{"compound": "Al2NiPt", "system": "slab cut parallel to the (110) plane, about 8 Å thick, with gallium in place of the outermost aluminum", "method": "HSEsol", "remark": "doubtful", "near-Fermi-level density of states (DOS, window half-width ≈ 0.2 eV) [states/eV per atom]": 0.332}
{"compound": "CuRhIrBa", "space_group": "R3m, rhombohedral", "method": "DFT-PBEsol", "near-Fermi-level density of states (DOS, window half-width ≈ 0.2 eV) [states/eV per atom]": 0.936, "average Fermi velocity [10⁵ m/s]": 2.553, "spin polarization around the Fermi energy [%]": -25.71, "Voigt–Reuss–Hill shear modulus [GPa]": 34.72, "Young's modulus (Voigt–Reuss–Hill average) [GPa]": 92.28, "C11 [GPa]": 242.5}
{"compound": "InAg", "system": "slab cut parallel to the (100) plane, thickness t ≈ 13 Å (ordered-cell indices), Sn substitution at the outermost In sites", "method": "DFT (r2SCAN)", "near-Fermi-level density of states (DOS, window half-width ≈ 0.2 eV) [states/eV per atom]": 0.396}
{"compound": "SnTi2", "space_group": "Cmcm, orthorhombic", "method": "DFT-PBEsol", "near-Fermi-level density of states (DOS, window half-width ≈ 0.2 eV) [states/eV per atom]": 1.155}
{"compound": "Ca3PdIn3Sn2", "space_group": "P-62m", "method": "DFT (r2SCAN)", "near-Fermi-level density of states (DOS, window half-width ≈ 0.2 eV) [states/eV per atom]": 0.272}
{"compound": "ScGeO", "space_group": "P4/nmm, tetragonal", "method": "DFT (r2SCAN)", "near-Fermi-level density of states (DOS, window half-width ≈ 0.2 eV) [states/eV per atom]": 0.179}
{"compound": "BiGa4In(11-20) slab", "space_group": "P6/mmm, hexagonal", "system": "7.1 Å slab", "method": "vdW-DF3-opt2", "remark": "doubtful", "near-Fermi-level density of states (DOS, window half-width ≈ 0.2 eV) [states/eV per atom]": 0.408}
{"compound": "MoHfN2", "space_group": "P-6m2, hexagonal", "method": "DFT (r2SCAN)", "near-Fermi-level density of states (DOS, window half-width ≈ 0.2 eV) [states/eV per atom]": 0.246, "average Fermi velocity [10⁵ m/s]": 2.209}
{"compound": "TiMoN2", "space_group": "P-3m1", "system": "(10-10) surface, 9.8 Å film", "method": "DFT (LDA)", "near-Fermi-level density of states (DOS, window half-width ≈ 0.2 eV) [states/eV per atom]": 0.444}
{"compound": "Rh4VMg3", "space_group": "P4/mmm, tetragonal", "method": "hybrid DFT (HSE06)", "remark": "doubtful: the run may have ended in a false, metastable or unconverged electronic or spin state", "near-Fermi-level density of states (DOS, window half-width ≈ 0.2 eV) [states/eV per atom]": 0.396, "spin polarization around the Fermi energy [%]": 27.31, "largest on-site spin moment [μ_B]": 1.137}
{"compound": "Cu2MgBa(11-20) slab", "space_group": "R-3m, rhombohedral", "system": "6.8 Å slab", "method": "TM", "remark": "doubtful", "near-Fermi-level density of states (DOS, window half-width ≈ 0.2 eV) [states/eV per atom]": 0.524}
{"compound": "YNiSn", "space_group": "P-62m", "system": "(10-10) surface, 12.5 Å film", "method": "r2SCAN+rVV10", "near-Fermi-level density of states (DOS, window half-width ≈ 0.2 eV) [states/eV per atom]": 0.615}
{"compound": "AuNiPt4(110) slab", "space_group": "P4/mmm, tetragonal", "system": "7.8 Å slab", "method": "r2SCAN+rVV10", "near-Fermi-level density of states (DOS, window half-width ≈ 0.2 eV) [states/eV per atom]": 0.983, "spin polarization around the Fermi energy [%]": -29.59, "largest on-site spin moment [μ_B]": 1.158}
{"compound": "AlFe2W(110) slab", "space_group": "P4/mmm, tetragonal", "system": "12.1 Å slab", "method": "hybrid DFT (HSE06)", "near-Fermi-level density of states (DOS, window half-width ≈ 0.2 eV) [states/eV per atom]": 0.361}
{"compound": "BaPdGa", "system": "(110) film, about 10 Å thick (on the ordered crystal's own axes), with Ca for the outermost Ba", "method": "DFT (r2SCAN)", "near-Fermi-level density of states (DOS, window half-width ≈ 0.2 eV) [states/eV per atom]": 0.597}
{"compound": "Ga3FeLa3Ge2", "space_group": "P-62m, hexagonal", "method": "DFT (r2SCAN)", "near-Fermi-level density of states (DOS, window half-width ≈ 0.2 eV) [states/eV per atom]": 0.431}